Relaxed structures from a DFT study of Zn on Hf's site near the interface of amorphous HfO2 on amorphous InGa3Zn2O8

They can include metastable forms and reference structures, such as a clean host or a free molecule. Learned potentials proposed many of the starting structures, and made any amorphous part.

A periodic cell (Ga30Hf39In10O160Zn21, charge -2), relaxed in r2SCAN:
260
Lattice="11 0 0 0 11 0 0 0 25.96" pbc="T T T"
O 8.222 1.184 0.006
O 6.291 8.397 0.009
Ga 0.855 4.859 0.153
O 0.656 1.323 0.405
Ga 1.808 9.331 0.545
O 4.494 5.735 0.74
O 4.211 10.98 0.731
O 0.589 7.973 0.755
Zn 4.738 1.885 0.946
O 10.249 5.846 0.948
O 3.458 8.43 0.929
In 9.736 2.389 1.074
O 7.57 9.969 1.47
O 7.17 5.806 1.643
Zn 7.206 0.87 1.731
O 1.805 5.465 1.687
Zn 7.053 7.929 1.767
In 9.7 9.813 1.846
O 1.017 10.318 1.947
Zn 5.664 4.55 2.021
Ga 1.4 1.256 2.135
Ga 4.474 9.75 2.121
O 3.144 2.011 2.211
O 6.181 2.598 2.182
Ga 0.48 6.749 2.241
O 0.576 2.991 2.419
In 3.441 6.743 2.432
O 8.99 7.752 2.365
O 9.351 0.853 2.505
O 8.905 3.704 2.538
Ga 8.884 5.597 2.475
Zn 2.588 3.821 2.693
O 5.214 8.038 2.879
O 5.705 0.048 3.054
O 1.677 7.808 3.17
O 4.216 4.877 3.379
O 3.317 10.114 3.526
Zn 7.535 2.896 3.596
O 10.564 5.786 3.565
Zn 4.031 0.991 3.708
Ga 1.478 9.616 3.731
Ga 0.129 4.055 3.879
O 10.284 9.607 4.013
O 1.162 0.718 4.086
O 8.134 6.005 4.265
In 10.075 0.777 4.505
In 9.034 7.902 4.489
Ga 6.733 10.603 4.478
O 1.864 4.247 4.593
Ga 5.423 7.83 4.72
O 7.074 8.84 4.75
O 3.461 6.873 4.898
O 8.02 0.904 4.971
O 10.212 2.952 5.044
O 6.628 3.501 5.136
Ga 3.442 5.018 5.157
O 3.677 1.941 5.292
Ga 7.207 5.155 5.55
O 1.597 9.285 5.612
O 5.879 6.391 5.741
O 5.862 0.201 6.005
In 1.896 1.208 6.017
Ga 2.741 7.998 6.137
Zn 5.059 2.873 6.173
O 4.558 8.653 6.375
O 9.716 7.865 6.462
O 10.8 0.304 6.575
Zn 10.977 9.3 6.667
Ga 7.436 1.071 6.769
Ga 10.443 3.375 6.804
O 4.061 4.498 6.848
Ga 4.731 10.344 7.129
O 1.052 2.624 7.317
O 10.53 5.116 7.323
O 7.935 5.166 7.278
Zn 5.653 7.212 7.424
O 3.024 10.987 7.407
O 6.304 2.293 7.589
O 9.088 2.296 7.584
Ga 9.116 6.585 7.631
O 2.035 7.398 7.731
O 8.297 10.735 7.815
Ga 9.915 0.614 8.216
Zn 0.932 5.853 8.291
O 7.398 7.618 8.253
O 5.759 10.365 8.646
In 7.691 3.578 8.673
O 0.387 9.784 8.665
Ga 4.205 4.641 8.775
O 4.548 6.63 8.901
Ga 7.443 9.392 8.876
Ga 2.185 10.303 8.901
Zn 1.771 2.634 9.018
Zn 5.458 1.516 9.19
O 3.768 2.846 9.161
O 10.202 6.882 9.219
Ga 2.852 7.363 9.464
O 6.013 4.596 9.587
O 2.372 5.439 9.613
O 3.454 9.152 9.592
O 1.947 0.751 9.965
O 9.91 0.981 10.046
Ga 10.722 8.667 10.025
O 7.18 2.019 10.089
O 8.95 9.301 10.146
In 6.327 6.616 10.201
O 8.871 4.139 10.441
O 6.433 8.809 10.504
O 1.339 7.816 10.614
Ga 9.562 5.85 10.685
Ga 4.872 9.875 10.671
O 4.834 0.7 10.798
O 1.143 3.119 10.761
Ga 8.312 0.91 11.028
Zn 0.495 0.432 11.145
In 3.297 1.984 11.219
O 8.151 6.829 11.195
Ga 1.849 4.78 11.432
Zn 7.212 3.451 11.538
O 3.55 4.011 11.705
O 10.987 5.311 11.687
Ga 7.964 8.779 11.706
O 5.074 6.682 11.874
O 0.096 9.597 11.871
In 10.264 3.141 12.033
O 7.7 10.656 12.223
O 4.532 9.372 12.393
O 8.337 2.092 12.505
Ga 4.729 5.063 12.548
Ga 1.145 8.032 12.507
O 10.955 1.28 12.803
O 2.124 6.313 12.833
O 2.773 0.912 12.918
O 6.248 4.134 12.959
Zn 5.698 8.056 13.206
O 1.279 3.705 13.321
O 10.593 7.395 13.399
O 7.606 8.21 13.393
Zn 10.386 10.409 13.482
Zn 3.473 10.218 13.644
O 9.703 4.211 13.804
Hf 0.261 5.516 13.884
Hf 7.408 0.791 14.102
Hf 1.528 1.912 14.114
O 2.111 8.621 14.062
O 4.33 5.247 14.398
Zn 8.917 7.397 14.56
O 5.714 2.026 14.697
Hf 3.188 6.928 14.73
O 8.944 10.68 14.738
Hf 5.8 4.024 15.043
O 4.92 7.955 14.975
O 0.587 10.882 15.052
O 8.43 2.132 15.339
O 6.137 10.612 15.271
O 1.674 5.663 15.38
O 2.978 2.405 15.493
O 3.335 10.562 15.533
O 7.386 5.061 15.572
O 10.091 5.949 15.617
O 0.285 2.315 15.695
Hf 9.2 4.054 15.834
Hf 9.938 0.877 16.113
Hf 4.608 1 16.127
O 7.951 7.894 16.162
Hf 1.572 9.488 16.168
Hf 6.165 8.865 16.46
O 2.696 7.688 16.606
O 0.003 8.132 16.678
O 5.429 3.936 17.01
Hf 1.829 3.04 17.141
O 10.99 4.162 17.092
Hf 0.717 6.246 17.113
O 5.482 7.174 17.539
O 10.155 10.4 17.48
O 5.942 1.191 17.616
O 8.464 4.285 17.705
Hf 9.142 8.517 17.739
Hf 6.875 5.631 17.802
O 3.509 1.921 17.884
O 9.514 1.852 17.872
O 4.954 9.698 17.948
O 7.507 9.722 17.905
O 2.177 10.128 17.881
O 2.215 4.862 18.023
O 1.054 1.797 18.483
Hf 3.677 8.092 18.466
O 8.239 6.87 18.67
Hf 5.286 2.845 18.806
Hf 10.085 3.67 18.931
O 10.758 5.799 18.91
O 1.655 7.536 18.986
Hf 10.067 0.423 19.255
Hf 2.679 0.538 19.319
Hf 6.423 10.938 19.279
O 6.113 4.763 19.411
O 10.143 8.466 19.517
O 3.857 6.485 19.693
O 6.93 2.095 19.779
O 4.629 0.957 19.987
Hf 1.774 5.644 19.952
O 3.256 9.441 20.097
O 0.796 10.823 20.138
O 8.375 10.821 20.138
O 8.853 4.558 20.237
O 0.739 3.915 20.319
O 9.896 2.093 20.417
O 4.213 3.478 20.436
Hf 9.449 6.553 20.453
Hf 0.93 8.814 20.559
O 6.14 9.777 20.966
O 2.355 1.66 21.103
Hf 7.584 3.317 21.25
Hf 4.739 5.362 21.221
O 0.414 6.815 21.266
O 8.064 7.754 21.322
Hf 0.53 2.277 21.59
O 2.669 5.64 21.756
Hf 4.397 9.089 21.864
O 10.293 9.546 21.902
Hf 8.283 9.743 21.939
Hf 4.189 2.051 22.02
O 6.641 4.947 21.978
O 5.32 7.221 22.045
O 2.248 8.513 22.193
O 9.161 5.744 22.413
O 4.214 0.001 22.523
O 6.208 2.19 22.472
O 8.772 2.857 22.801
O 4.232 4.004 22.899
Hf 7.305 6.707 22.941
O 0.489 3.504 23.138
Hf 1.615 6.785 23.118
O 0.49 0.948 23.211
O 8.168 0.134 23.462
Zn 0.467 10.053 23.495
O 7.496 8.673 23.609
Hf 9.642 4.417 23.878
O 3.182 1.744 24.032
O 0.332 8.192 23.975
O 4.378 8.952 24.006
Hf 7.293 1.943 24.232
O 3.102 6.399 24.415
O 0.312 5.782 24.499
O 5.816 5.961 24.477
Hf 3.977 10.893 24.577
Hf 1.25 2.155 24.663
O 8.546 6.329 24.706
O 5.992 0.347 24.838
Hf 4.153 4.446 24.812
O 8.049 3.734 24.997
O 2.037 10.265 24.97
Hf 7.518 9.975 25.224
Hf 4.652 7.449 25.339
Hf 10.15 7.431 25.358
O 5.399 3.033 25.464
O 10.663 3.485 25.526
O 2.32 3.829 25.471
O 9.434 9.308 25.708
Zn 7.199 5.274 25.758

A periodic cell (Ga30Hf39In10O160Zn21, charge -1, net moment 1 μB), relaxed in r2SCAN:
260
Lattice="11 0 0 0 11 0 0 0 25.96" pbc="T T T"
Ga 0.892 4.833 0.097
O 0.564 1.339 0.493
Ga 1.828 9.442 0.542
O 4.511 0.031 0.686
O 4.491 5.76 0.742
O 0.689 8.01 0.66
O 10.249 5.901 0.89
O 3.479 8.516 0.918
Zn 4.762 1.95 1.018
In 9.764 2.474 1.131
O 7.592 10.007 1.304
O 1.819 5.485 1.622
Zn 7.219 0.882 1.666
O 7.184 5.895 1.684
Zn 7.074 8.009 1.766
In 9.706 9.88 1.82
Zn 5.692 4.628 2.04
O 0.989 10.338 1.973
Ga 4.54 9.801 2.1
Ga 1.387 1.288 2.186
O 3.145 2.023 2.198
O 6.202 2.682 2.155
Ga 0.504 6.783 2.16
O 0.592 3.042 2.449
In 3.446 6.789 2.437
O 9.016 7.832 2.353
O 9.286 0.895 2.519
Ga 8.905 5.661 2.492
O 8.911 3.774 2.565
Zn 2.591 3.857 2.686
O 5.236 8.089 2.868
O 5.767 0.099 3.061
O 1.681 7.833 3.131
O 4.216 4.917 3.367
O 10.596 5.844 3.516
O 3.325 10.172 3.456
Zn 7.545 2.915 3.595
Zn 4.052 1.013 3.719
Ga 1.488 9.635 3.723
Ga 0.141 4.12 3.901
O 10.288 9.664 4.021
O 1.167 0.759 4.096
O 8.182 6.058 4.285
In 10.075 0.815 4.517
In 9.064 7.96 4.49
Ga 6.759 10.657 4.509
O 1.88 4.302 4.588
Ga 5.447 7.879 4.714
O 7.096 8.887 4.735
O 3.474 6.92 4.878
O 8.031 0.962 5.002
O 10.224 2.997 5.048
O 6.627 3.552 5.116
Ga 3.462 5.065 5.153
O 3.688 1.977 5.286
Ga 7.226 5.196 5.544
O 1.616 9.31 5.592
O 5.89 6.427 5.72
O 5.869 0.237 6.024
In 1.906 1.257 6.027
Ga 2.758 8.027 6.138
Zn 5.074 2.912 6.166
O 4.572 8.688 6.369
O 9.732 7.904 6.469
O 10.819 0.342 6.585
Zn 10.997 9.336 6.66
Ga 7.447 1.109 6.798
Ga 10.442 3.405 6.814
O 4.075 4.536 6.841
Ga 4.736 10.373 7.141
O 1.064 2.675 7.319
O 7.934 5.197 7.28
O 10.53 5.152 7.311
O 3.024 0.013 7.405
Zn 5.658 7.227 7.414
O 6.305 2.334 7.593
O 9.096 2.321 7.599
Ga 9.12 6.617 7.627
O 2.041 7.426 7.724
O 8.305 10.761 7.825
Ga 9.926 0.632 8.228
O 7.399 7.644 8.248
Zn 0.936 5.879 8.278
In 7.693 3.609 8.678
O 0.384 9.806 8.668
O 5.763 10.395 8.658
Ga 4.206 4.662 8.77
O 4.548 6.65 8.891
Ga 7.444 9.414 8.877
Ga 2.183 10.327 8.899
Zn 1.766 2.655 9.027
Zn 5.452 1.553 9.197
O 3.764 2.869 9.159
O 10.201 6.898 9.224
Ga 2.855 7.385 9.461
O 6.009 4.614 9.596
O 2.37 5.46 9.609
O 3.454 9.175 9.581
O 1.937 0.768 9.972
Ga 10.718 8.678 10.021
O 9.913 0.999 10.061
O 7.182 2.037 10.088
O 8.947 9.318 10.147
In 6.325 6.636 10.193
O 8.869 4.152 10.448
O 6.427 8.822 10.504
O 1.34 7.829 10.615
Ga 9.559 5.863 10.687
Ga 4.87 9.899 10.662
O 4.834 0.724 10.805
O 1.136 3.135 10.77
Ga 8.306 0.92 11.026
Zn 0.493 0.426 11.158
In 3.288 1.994 11.224
O 8.148 6.843 11.198
Ga 1.843 4.801 11.419
Zn 7.21 3.462 11.539
O 3.536 4.017 11.712
O 10.977 5.315 11.699
Ga 7.957 8.79 11.703
O 5.057 6.684 11.86
O 0.079 9.591 11.878
In 10.258 3.139 12.029
O 7.702 10.665 12.224
O 4.513 9.38 12.379
O 8.325 2.098 12.512
Ga 4.731 5.063 12.535
Ga 1.128 8.027 12.506
O 10.938 1.273 12.816
O 2.107 6.306 12.835
O 2.755 0.907 12.916
O 6.254 4.15 12.966
Zn 5.676 8.061 13.177
O 1.263 3.694 13.341
O 10.581 7.386 13.416
O 7.583 8.222 13.391
Zn 10.352 10.399 13.481
Zn 3.443 10.208 13.631
O 9.694 4.192 13.821
Hf 0.248 5.499 13.89
Hf 7.401 0.798 14.093
Hf 1.513 1.904 14.112
O 2.098 8.605 14.063
O 4.314 5.233 14.387
Zn 8.907 7.397 14.528
O 5.706 2.026 14.687
Hf 3.172 6.905 14.717
O 8.912 10.664 14.749
Hf 5.782 4.019 15.038
O 4.909 7.932 14.954
O 0.539 10.824 15.063
O 6.106 10.606 15.244
O 8.432 2.119 15.357
O 1.662 5.647 15.385
O 2.979 2.396 15.488
O 3.295 10.554 15.527
O 7.372 5.051 15.599
O 10.084 5.928 15.635
O 0.306 2.248 15.733
Hf 9.175 4.045 15.845
Hf 9.919 0.84 16.129
Hf 4.585 0.984 16.1
O 7.947 7.86 16.144
Hf 1.56 9.455 16.16
Hf 6.148 8.852 16.404
O 2.702 7.667 16.6
O 10.988 8.096 16.715
O 5.412 3.942 17.009
Hf 1.815 2.991 17.145
O 10.966 4.119 17.106
Hf 0.697 6.198 17.116
O 5.49 7.175 17.543
O 10.114 10.361 17.503
O 5.947 1.208 17.575
O 8.452 4.251 17.74
Hf 9.11 8.474 17.709
Hf 6.877 5.616 17.802
O 9.509 1.807 17.908
O 3.5 1.877 17.869
O 4.925 9.705 17.878
O 7.484 9.689 17.852
O 2.123 10.088 17.895
O 2.195 4.811 18.019
Hf 3.695 8.05 18.438
O 1.05 1.767 18.525
O 8.269 6.843 18.677
Hf 5.276 2.844 18.788
O 10.756 5.754 18.941
Hf 10.075 3.615 18.951
O 1.657 7.482 18.966
Hf 6.384 10.931 19.176
Hf 10.045 0.368 19.278
Hf 2.679 0.503 19.304
O 6.079 4.766 19.401
O 10.149 8.46 19.558
O 3.834 6.432 19.663
O 6.912 2.096 19.778
O 4.636 0.924 19.952
Hf 1.771 5.567 19.951
O 3.256 9.409 20.071
O 8.304 10.789 20.084
O 0.785 10.791 20.186
O 0.731 3.843 20.347
O 8.872 4.513 20.301
O 4.173 3.435 20.408
O 9.862 2.035 20.468
Hf 9.473 6.481 20.504
Hf 1.045 8.763 20.492
O 6.085 9.682 20.82
O 2.389 1.566 21.117
Hf 4.741 5.311 21.177
Hf 7.607 3.223 21.292
O 0.438 6.778 21.254
O 7.981 7.606 21.29
Hf 0.563 2.152 21.58
O 10.153 9.297 21.623
O 2.656 5.591 21.759
Hf 8.007 9.567 21.756
Hf 4.38 9.034 21.89
Hf 4.222 2.005 21.998
O 6.646 4.887 21.963
O 5.238 7.145 22.024
O 2.319 8.441 22.119
O 6.235 2.154 22.504
O 9.164 5.723 22.522
O 4.333 10.961 22.511
O 8.733 2.752 22.914
O 4.257 3.977 22.878
Hf 7.203 6.651 22.967
O 0.551 3.356 23.14
Hf 1.623 6.796 23.076
O 0.415 0.827 23.225
O 6.968 8.71 23.378
O 8.656 10.585 23.4
Zn 10.611 10.106 23.509
Hf 9.759 4.293 23.807
O 0.286 8.288 23.832
O 3.249 1.725 23.961
O 4.202 8.948 24.046
Hf 7.137 2.255 24.425
O 0.312 5.798 24.45
O 3.081 6.339 24.413
O 5.77 5.95 24.468
Hf 4.088 10.918 24.575
O 6.209 0.323 24.665
Hf 1.303 1.928 24.7
O 8.395 6.848 24.724
Hf 4.11 4.456 24.764
O 8.047 4.063 24.923
Hf 7.535 9.84 25.074
O 2.147 10.633 25.169
Hf 10.204 7.471 25.312
O 5.436 3.02 25.404
O 2.329 3.73 25.45
Hf 4.606 7.454 25.356
O 10.689 3.477 25.51
O 9.534 9.396 25.657
Zn 7.27 5.589 25.774
O 8.222 1.46 25.943
O 6.28 8.348 25.935

A periodic cell (Ga30Hf39In10O160Zn21), relaxed in r2SCAN:
260
Lattice="11 0 0 0 11 0 0 0 25.96" pbc="T T T"
O 8.12 1.071 -0.001
O 5.188 3.565 0.22
Ga 0.694 4.899 0.185
O 6.142 8.742 0.23
O 8.826 9.188 0.374
O 0.56 1.34 0.46
Ga 1.754 9.446 0.559
O 4.307 0.076 0.683
O 4.303 6.046 0.744
O 0.292 8.292 0.906
O 3.371 8.563 0.938
O 10.132 6.002 0.974
Zn 4.659 1.938 1.055
In 9.68 2.318 1.105
O 7.117 5.87 1.567
Zn 7.278 0.737 1.705
O 1.667 5.558 1.679
Zn 5.456 4.808 1.815
Zn 6.936 7.893 1.865
Ga 4.621 9.735 1.972
O 1.137 10.41 2.063
Ga 1.346 1.34 2.212
O 3.039 2.09 2.222
In 9.993 9.711 2.173
Ga 0.384 6.824 2.294
O 0.383 3.006 2.443
O 8.596 3.662 2.366
O 9.254 0.694 2.526
Ga 8.77 5.565 2.501
In 3.326 6.803 2.515
O 6.475 10.158 2.531
Zn 2.509 3.898 2.633
O 8.789 7.943 2.55
O 5.916 1.808 2.658
O 5.126 7.909 2.931
O 1.623 7.924 3.168
O 4.18 4.833 3.29
Zn 7.21 2.985 3.456
O 10.448 5.772 3.532
O 3.613 10.304 3.457
Zn 4.229 1.218 3.735
Ga 1.801 9.767 3.784
Ga 0.077 4.078 3.935
O 1.154 0.744 4.139
O 8.028 5.997 4.24
O 10.189 9.635 4.289
Ga 6.723 10.457 4.332
O 1.802 4.296 4.508
In 10 0.797 4.648
In 8.872 7.918 4.654
Ga 5.356 7.694 4.755
O 3.376 6.714 4.867
O 6.929 8.757 4.998
O 10.152 2.97 5.081
O 6.584 3.51 5.109
Ga 3.456 4.827 5.143
O 7.97 0.584 5.153
O 3.621 2.306 5.187
O 5.481 0.241 5.485
Ga 7.207 5.119 5.592
O 1.713 9.281 5.59
O 5.825 6.288 5.806
In 1.933 1.408 6
Ga 2.666 7.832 6.12
Zn 5.118 2.85 6.229
O 4.454 8.531 6.334
O 9.726 7.907 6.528
O 10.922 0.423 6.632
Zn 10.992 9.392 6.553
Ga 7.148 0.578 6.85
Ga 10.485 3.459 6.838
Ga 4.604 10.296 6.804
O 4.062 4.461 6.872
O 10.62 5.234 7.192
O 3.045 0.099 7.329
O 1.187 2.864 7.269
O 8.03 5.098 7.257
Zn 5.671 7.248 7.429
O 6.383 2.135 7.515
Ga 9.194 6.546 7.641
O 2.014 7.351 7.741
O 9.325 2.425 7.807
O 8.482 10.678 7.862
O 6.035 10.383 7.978
Ga 9.978 0.7 8.256
Zn 0.963 5.793 8.345
O 7.445 7.536 8.252
O 0.448 9.761 8.625
In 7.728 3.504 8.653
Ga 4.212 4.644 8.77
Ga 7.563 9.323 8.807
Ga 2.226 10.334 8.817
O 4.567 6.632 8.902
Zn 1.77 2.649 9.01
Zn 5.434 1.563 9.122
O 3.796 2.834 9.155
O 10.247 6.833 9.254
Ga 2.882 7.37 9.435
O 6.042 4.571 9.504
O 3.534 9.174 9.455
O 2.413 5.417 9.627
O 1.949 0.758 9.913
Ga 10.788 8.652 9.987
O 9.921 0.957 10.117
O 7.143 2.011 10.101
In 6.365 6.584 10.144
O 9.004 9.241 10.152
O 6.429 8.895 10.352
O 8.868 4.135 10.483
O 4.801 0.583 10.596
O 1.421 7.836 10.602
Ga 9.564 5.847 10.724
Ga 4.819 9.786 10.726
O 1.175 3.102 10.764
Ga 8.291 0.897 11.02
Zn 0.534 0.409 11.14
In 3.342 1.95 11.166
O 8.135 6.832 11.193
Ga 1.89 4.755 11.445
Zn 7.25 3.457 11.557
O 3.602 3.98 11.692
O 0.016 5.294 11.688
Ga 7.956 8.787 11.667
O 5.138 6.668 11.838
O 0.156 9.586 11.866
In 10.285 3.11 11.999
O 7.648 10.648 12.2
O 4.513 9.292 12.42
O 8.356 2.065 12.508
Ga 4.766 5.056 12.524
Ga 1.183 8.024 12.496
O 0.027 1.284 12.812
O 2.158 6.314 12.829
O 2.875 0.912 12.899
O 6.279 4.133 12.981
Zn 5.736 7.992 13.216
O 1.349 3.72 13.31
O 10.619 7.382 13.377
O 7.625 8.229 13.367
Zn 10.437 10.396 13.462
Zn 3.472 10.191 13.66
O 9.752 4.174 13.8
Hf 0.287 5.501 13.866
Hf 7.441 0.789 14.085
Hf 1.608 1.928 14.075
O 2.125 8.609 14.078
O 4.344 5.252 14.371
Zn 8.961 7.441 14.523
O 5.76 2.028 14.704
Hf 3.203 6.922 14.729
O 8.979 10.677 14.701
Hf 5.784 4.021 15.046
O 4.947 7.936 14.98
O 0.616 10.843 15.031
O 8.485 2.132 15.319
O 6.149 10.607 15.263
O 1.702 5.649 15.374
O 3.069 2.433 15.47
O 3.342 10.56 15.54
O 7.377 5.056 15.593
O 10.107 5.952 15.596
O 0.409 2.267 15.696
Hf 9.189 4.07 15.81
Hf 9.992 0.877 16.063
Hf 4.629 0.99 16.101
O 7.984 7.908 16.131
Hf 1.585 9.485 16.179
Hf 6.191 8.859 16.437
O 2.721 7.684 16.62
O 0.023 8.119 16.683
O 5.435 3.984 17.044
Hf 1.866 3.04 17.108
O 0.006 4.153 17.052
Hf 0.722 6.23 17.079
O 10.191 10.399 17.441
O 5.951 1.218 17.6
O 5.517 7.176 17.565
O 8.497 4.287 17.714
Hf 9.161 8.523 17.711
O 9.564 1.861 17.823
Hf 6.894 5.606 17.805
O 3.517 1.927 17.873
O 4.977 9.706 17.938
O 7.527 9.729 17.879
O 2.188 10.145 17.898
O 2.218 4.856 18.026
O 1.077 1.83 18.497
Hf 3.716 8.091 18.457
O 8.271 6.872 18.654
Hf 5.275 2.842 18.8
Hf 10.134 3.671 18.897
O 10.798 5.806 18.902
O 1.694 7.555 19.013
Hf 10.116 0.446 19.2
Hf 6.427 10.951 19.22
Hf 2.682 0.568 19.316
O 6.24 4.687 19.467
O 10.154 8.484 19.516
O 3.878 6.448 19.682
O 6.934 2.088 19.757
Hf 1.789 5.653 19.935
O 4.623 0.992 19.974
O 3.284 9.452 20.102
O 8.407 10.824 20.072
O 8.922 4.582 20.238
O 0.811 10.84 20.16
O 9.941 2.096 20.362
O 0.748 3.945 20.355
Hf 9.474 6.576 20.425
O 4.244 3.525 20.479
Hf 0.96 8.829 20.53
O 6.143 9.82 20.93
O 2.35 1.712 21.129
Hf 7.513 3.447 21.11
Hf 4.686 5.418 21.276
O 0.417 6.839 21.278
O 8.046 7.759 21.294
Hf 0.515 2.314 21.588
O 2.659 5.654 21.782
Hf 8.289 9.733 21.795
Hf 4.404 9.178 21.852
O 10.292 9.51 21.932
Hf 4.163 2.127 22.042
O 6.598 5.018 22.015
O 5.266 7.281 22.047
O 2.243 8.547 22.192
O 6.215 2.281 22.44
O 9.139 5.798 22.421
O 4.175 0.094 22.524
O 8.803 2.905 22.643
Hf 7.243 6.751 22.91
O 4.243 4.046 23.024
Hf 1.589 6.847 23.104
O 0.456 0.999 23.239
O 0.462 3.54 23.175
O 8.192 0.163 23.299
O 7.229 8.771 23.482
Zn 0.458 10.095 23.47
Hf 9.636 4.426 23.792
Hf 7.437 1.923 23.986
O 4.327 9.065 24.014
O 3.167 1.859 24.11
O 0.473 8.264 24.108
O 3.077 6.484 24.427
O 0.212 5.857 24.526
O 5.786 6.113 24.549
Hf 3.93 10.998 24.582
O 5.978 0.513 24.66
Hf 1.198 2.173 24.711
O 8.456 6.509 24.689
O 7.971 3.741 24.847
Hf 3.989 4.618 24.895
O 9.47 9.553 25.044
Hf 7.374 10.048 24.976
O 1.99 10.436 25.018
Hf 10.097 7.493 25.325
Hf 4.63 7.593 25.354
O 2.187 3.917 25.498
O 10.54 3.517 25.556
Zn 7.205 5.275 25.691
